{"formula": "I transfer to the surface (SiH2I2* → SiH2I* + I*) on the Si-terminated (112) slab of tetragonal MoSi2 with a preadsorbed O layer of 12.1 atoms nm⁻²", "case": "1.24 nm² of surface per periodic cell", "xc": "optB88-vdW//rev-vdW-DF2", "remark": "the same calculation in rev-vdW-DF2 missed its lab check on clean surfaces' barriers; the layer has a lower arrangement that the search missed; the barrier may be too high, as the path starts above the reactants' lowest state; the surface itself rearranges; the layer rearranges into a higher form than its reference, and a lower one may exist; may include a further rebuilding of the surface; it binds differently on the clean surface", "transition-state energy relative to that on the clean surface, both referenced to the gas phase [eV]": 3.62}
{"formula": "amorphous InGaZnO4 of low density (5.24 g/cm³)", "case": "O atom (bonded to 3 In and 1 Ga; 3.23 Å from the defect) at an O vacancy (charge 0; the missing O was bonded to 2 Ga and 1 Zn; nearest metals Zn at 1.5 Å, Ga at 1.5 Å, Ga at 2.6 Å, In at 3.3 Å and In at 3.8 Å)", "xc": "r2SCAN meta-GGA", "remark": "not checked against measurements; a learned potential made the glass; includes a lasting rearrangement of the glass; with the core hole its sign may differ", "initial-state O 1s core-level shift (CLS) from the mean O binding energy in the defect-free film [eV]": -0.02, "O 1s BE shift (initial state only, same atom, defective minus pristine) [eV]": 0.01}
{"formula": "monoclinic HfO2(-111) hydroxylated to 2.3 bridged and 2.3 terminal OH groups/nm²", "case": "N atom (bonded to 2 C and Hf) of intact adsorbed Hf(NEtMe)4, adsorbed at an areal density of 0.76/nm²", "xc": "HSE06 ΔSCF on r²SCAN+rVV10 geometries", "remark": "not checked against measurements", "nitrogen 1s core-level shift (CLS) from the N site with 2 C and one Hf as nearest neighbours in an isolated Hf(NEtMe)4 molecule [eV]": -0.48}
{"formula": "atomic Cl adsorbed on Al/Ni-terminated NiAl(110)", "xc": "r²SCAN+rVV10//rev-vdW-DF2", "remark": "the same calculation in rev-vdW-DF2 missed its lab check on binding energies", "harmonic-oscillator adsorption free energy at 10 Pa, 200 °C [eV]": -2.48, "harmonic-oscillator adsorption free energy at 10 Pa, 300 °C [eV]": -2.28, "harmonic-oscillator adsorption free energy at 10 Pa, 400 °C [eV]": -2.08}
{"formula": "gaseous Mo(NH3)⁻", "case": "sextet, anion of: amminemolybdenum", "xc": "r²SCAN-D4//ωB97X-D3(BJ)", "remark": "the quartet is spin-contaminated, so the true gap may differ much; the ion is at best metastable", "relative electronic energy of the quartet state (sextet = 0) [eV]": 0.77}
{"formula": "dicobalt hexacarbonyl tert-butylacetylene adsorbed on Ge(100)-(2×1), with one H on each dimer atom", "case": "coverage 0.78 per nm², intact", "xc": "r²SCAN+rVV10", "nearest nonbonded approach of adsorbate Co to surface H [angstrom]": 3.15}
{"formula": "gaseous Ti(OH)4", "case": "name: tetrahydroxotitanium", "xc": "PBE0-D3(BJ)//ωB97X-D3(BJ)", "remark": "not checked against measurements", "first vertical ionization energy [eV]": 11.03, "adiabatic ionization energy [eV]": 10.25, "electron affinity E(optimized neutral) − E(optimized anion) [eV]": 0.31, "vertical detachment energy of the anion [eV]": 1.20}
{"formula": "the gas-phase dissociation RuH2Cl → RuHCl + H", "xc": "ωB97M-V//ωB97X-D3(BJ)", "remark": "not checked against measurements; a species has a lower, rearranged form; a ground state's spin is unsure", "dissociation energy at 0 K [eV]": 2.57}
{"formula": "the reaction Co(cyclo[CCHCHCHCH])(Cp)* → Co(Cp)* + cyclo[CCHCHCHCH]* on Co(0001)", "xc": "harmonic transition-state theory on rev-vdW-DF2", "remark": "this method missed its lab check on barriers; the saddle has no imaginary mode on a rigid slab", "decadic logarithm of the forward rate coefficient in s⁻¹ at 200 °C": 4.9, "decadic logarithm of the forward rate coefficient in s⁻¹ at 300 °C": 6.3, "decadic logarithm of the forward rate coefficient in s⁻¹ at 400 °C": 7.4, "common logarithm of the rate constant of the back reaction in s⁻¹ per site, at 300 °C and unit coverages": 11.3}
{"formula": "alpha-quartz silicon dioxide", "sg": "P3221, #154", "case": "V_O-P_Si associate, charge +1, atom: Si with 3 O at 1.59 to 1.61 Å and 1 P at 2.42 Å, 1.2 Å from the defect", "xc": "HSE06 ΔSCF on r²SCAN geometries", "remark": "such values missed their lab check; the frozen core may make Si's shifts 10 to 20% too large", "EB(Si 2p) − EB(Si 2p, perfect crystal) [eV]": 1.19}
{"formula": "aluminum (Al)", "sg": "Fm-3m, #225", "case": "Au substituting for Al at the (111) coherent twin boundary", "xc": "PBEsol on rescaled r²SCAN geometries (VASP)", "remark": "not checked against measurements", "segregation energy at the site closest to the fault plane (negative = bound) [eV]": -0.018}
{"formula": "polar orthorhombic (Pca21) HfO2 with Gd on 3.12% of the cation sites and F on 1.56% of the anion sites", "case": "stress-free cell, one SQS of composition Hf31GdO63F, uniform +P to -P reversal, polar ↔ spacer layers", "xc": "DFT-LDA", "remark": "not checked against measurements; another path to the same state is lower", "ferroelectric switching barrier [meV per formula unit]": 136.2}